{"compound": "[Ru(HCO3)(OH)(H2O)4]⁺ cation in water", "system": "octahedral, doublet, ligand bound by 1 O, protonated at O; ligand, in any protonation state: carbonate", "method": "ωB97M-V/SMD//B3LYP-D4 with no outer waters", "Ru–O(ligand) Wiberg bond index": 0.44, "Wiberg index W_Ru–OH": 0.77, "lowest Ru–H2O bond order (Wiberg)": 0.27, "highest Wiberg bond index (WBI) between Ru and a coordinated water molecule": 0.34}